{"formula": "WAlO4", "sg": "Cmmm", "case": "-4.5% axial strain along [001] at fixed cross-section", "xc": "PBEsol", "lowest Γ-point phonon frequency excluding acoustic modes (imaginary reported as negative) [cm⁻¹]": 115.8}